First-principles data

At the PBEsol on rescaled r²SCAN geometries level, a free-standing 1.06 nm diameter [0001] nanowire of Ni2Al3 [P-3m1] (32 atoms per repeat, as Al19Ni13) (remark: this method missed its lab check on elements' work functions) shows a work function of 4.57 eV.
According to PBEsol on rescaled r²SCAN geometries, a free-standing wire, 0.92 nm across and running along [001], of hafnium disilicide [#63] (15-atom Hf5Si10 repeat unit) (remark: this method missed its lab check on elements' work functions; partly reconstructed from the ideal cut) has a work function of 4.37 eV.
At the RPBE//r²SCAN+rVV10 level, initially bare Ag(111), after adsorbing 3.5 H per nm² (0.86 nm² cell) (remark: r2SCAN+rVV10 missed its lab check on level shifts) shows a work function of 4.35 eV and a ΔΦ relative to the unmodified surface of 0.09 eV.
According to rev-vdW-DF2, Cp-covered Si/Ti-terminated Ti5Si3(0001) (slab cell with a surface area of 1.44 nm²) (remark: the program warned about an electronic state) has a work function Φ at 0.7 nm⁻² of 4.17 eV, an average net Bader charge on each adsorbate at 0.7 nm^-2 of -0.69 e and a work function Φ at 1.4 nm⁻² of 3.88 eV.